Computed values

formula & space group & functional & calculated least direct gap [eV] \\
\hline
tetragonal TlYTe$_{4}$ & P4/nbm & HSE & 1.62 \\